first intermediate in the aqueous cleavage of the Si-H bond of Si(SiH3)F2-H (a cluster model of silicon) by NH2O⁻, 3 further explicit waters, etchant at 1 mol/L, associative path; at this point: adduct
functional: ωB97M-V/SMD//B3LYP-D4
Si–H(leaving group) Wiberg bond index: 0.84
IAO-derived charge of the silicon center: 1.31 e
intrinsic atomic orbital (IAO) charge of the departing hydrogen: -0.23 e
WBI(Si–O, new bond): 0.51

the first transition state in the aqueous cleavage of the Si-H bond of Si(SiH3)(OH)2-H (a cluster model of silicon) by HF2⁻ with NH4⁺, 3 further explicit waters, etchant at 1 mol/L, its parts already together, associative path; at this point: Si-F forms
functional: ωB97M-V/SMD//B3LYP-D4
Si–H(leaving group) Wiberg bond index: 0.87
IAO-derived charge of the silicon center: 1.23 e
intrinsic atomic orbital (IAO) charge of the departing hydrogen: -0.20 e
Si-F WBO (bond being formed): 0.12